Computed values

## cubic calcium technetium fluoride CaTcF₆ (Fm3̄m, no. 225), (110) face, t_film = 8.8 Å
DFT-PBEsol results
specific surface energy: 0.47 J m-2